Calculated properties

DD-RSH-CAM gives a platinum interstitial defect (Pt_i) in ordered Mg0.75Cd0.25Te [P-43m, No. 215] (atomically ordered alloy) (remark: a lower state may be missing; this method missed its lab check on levels) a zero phonon line (electron capture at charge +1) of 2.46 eV, a relaxation energy (electron capture at charge +1) of 0.41 eV, a mean phonon energy (electron capture at charge +1) of 22 meV, a lower bound on the Huang Rhys factor (electron capture at charge +1) of 19.1, a classical barrier to nonradiative capture (electron capture at charge +1) of 2.52 eV and an emission peak if radiative (electron capture at charge +1) of 2.04 eV. r2SCAN+rVV10 with HSE06 band edges gives a carbon interstitial defect (C_i) in ordered Ga0.5Al0.5Sb [P-4m2, No. 115] (atomically ordered alloy) (remark: a lower state may be missing; a charge may not be stable) a zero phonon line (hole capture at charge -1) of 0.90 eV. r2SCAN with HSE06 band edges gives Sr on Nb's site in B-Nb2O5 [C2/c] (remark: a charge may not be stable) a zero phonon line (electron capture at charge 0) of 2.36 eV, a relaxation energy (electron capture at charge 0) of 1.05 eV, a mean phonon energy (electron capture at charge 0) of 71 meV, a lower bound on the Huang Rhys factor (electron capture at charge 0) of 14.8, a classical barrier to nonradiative capture (electron capture at charge 0) of 0.41 eV and an emission width at 300 K (electron capture at charge 0) of 0.68 eV. DD-RSH-CAM gives Fe on Y's site in rhombohedral YOF [R-3m] (remark: this method missed its lab check on levels) a zero phonon line (hole capture at charge -1) of 5.10 eV, a relaxation energy (hole capture at charge -1) of 1.68 eV, a mean phonon energy (hole capture at charge -1) of 61 meV, a lower bound on the Huang Rhys factor (hole capture at charge -1) of 27.7, a classical barrier to nonradiative capture (hole capture at charge -1) of 1.74 eV and an emission peak if radiative (hole capture at charge -1) of 3.42 eV. DD-RSH-CAM gives Ba on Ga's site in Ga7AlAs8 [F-43m] (an ordered alloy, on the 24g site with 4 As neighbours at a mean 2.46 Å) (remark: this method missed its lab check on levels) a zero phonon line (electron capture at charge 0) of 0.95 eV, a relaxation energy (electron capture at charge 0) of 0.33 eV, a mean phonon energy (electron capture at charge 0) of 16 meV, a lower bound on the Huang Rhys factor (electron capture at charge 0) of 20.8, a classical barrier to nonradiative capture (electron capture at charge 0) of 0.29 eV and an emission peak if radiative (electron capture at charge 0) of 0.62 eV. DD-RSH-CAM predicts that antimony substituting for aluminum (Sb_Al) in ordered In0.25Al0.75P [P-43m, No. 215] (atomically ordered alloy) has a zero phonon line (hole capture at charge +1) of 1.28 eV, a relaxation energy (hole capture at charge +1) of 0.30 eV, a mean phonon energy (hole capture at charge +1) of 38 meV, a lower bound on the Huang Rhys factor (hole capture at charge +1) of 7.8, a classical barrier to nonradiative capture (hole capture at charge +1) of 0.81 eV and an emission peak if radiative (hole capture at charge +1) of 0.98 eV. r2SCAN+rVV10 with HSE06 band edges predicts that Sn on S's site in galena (PbS) [Fm-3m] (remark: a lower state may be missing; a charge may not be stable; this method missed its lab check on levels) has a zero phonon line (electron capture at charge -1) of 0.43 eV. DD-RSH-CAM predicts that cerium substituting for zinc (Ce_Zn) in ordered Mg0.5Zn0.5O [Pmc2_1, No. 26] (atomically ordered alloy) (remark: not checked against measurements) has a zero phonon line (hole capture at charge +1) of 3.10 eV, a relaxation energy (hole capture at charge +1) of 1.34 eV, a mean phonon energy (hole capture at charge +1) of 72 meV, a lower bound on the Huang Rhys factor (hole capture at charge +1) of 18.6, a classical barrier to nonradiative capture (hole capture at charge +1) of 0.57 eV and an emission peak if radiative (hole capture at charge +1) of 1.75 eV. DD-RSH-CAM predicts that As on Te's site in zinc-blende CdTe [F-43m] (remark: not converged with the cell's size; a lower state may be missing; this method missed its lab check on levels) has a zero phonon line (electron capture at charge 0) of 1.54 eV, a relaxation energy (electron capture at charge 0) of 0.21 eV, a mean phonon energy (electron capture at charge 0) of 18 meV, a lower bound on the Huang Rhys factor (electron capture at charge 0) of 11.7, a classical barrier to nonradiative capture (electron capture at charge 0) of 2.10 eV and an emission peak if radiative (electron capture at charge 0) of 1.33 eV. DD-RSH-CAM predicts that ruthenium substituting for aluminum (Ru_Al) in ordered AlSb0.5As0.5 [P-4m2, No. 115] (atomically ordered alloy) has a zero phonon line (hole capture at charge -1) of 1.06 eV, a relaxation energy (hole capture at charge -1) of 0.24 eV, a mean phonon energy (hole capture at charge -1) of 24 meV, a lower bound on the Huang Rhys factor (hole capture at charge -1) of 9.8, a classical barrier to nonradiative capture (hole capture at charge -1) of 0.71 eV and an emission peak if radiative (hole capture at charge -1) of 0.82 eV. r2SCAN with HSE06 band edges gives iron substituting for aluminum (Fe_Al) in Al7BN8 [Cm, No. 8] (atomically ordered alloy, substitution at the 4b Wyckoff site, 4 neighbouring N atoms, average site–N distance 1.90 Å) (remark: this method missed its lab check on levels) a zero phonon line (hole capture at charge -1) of 3.26 eV, a relaxation energy (hole capture at charge -1) of 0.62 eV, a mean phonon energy (hole capture at charge -1) of 85 meV, a lower bound on the Huang Rhys factor (hole capture at charge -1) of 7.3, a classical barrier to nonradiative capture (hole capture at charge -1) of 2.80 eV and an emission width at 300 K (hole capture at charge -1) of 0.56 eV. HSE06 predicts that interstitial Pd in wurtzite CdSe [P63mc] (remark: a lower state may be missing; this method missed its lab check on levels) has a zero phonon line (electron capture at charge +1) of 1.02 eV, a relaxation energy (electron capture at charge +1) of 0.31 eV, a mean phonon energy (electron capture at charge +1) of 19 meV, a lower bound on the Huang Rhys factor (electron capture at charge +1) of 16.6, a classical barrier to nonradiative capture (electron capture at charge +1) of 0.40 eV and an emission peak if radiative (electron capture at charge +1) of 0.71 eV.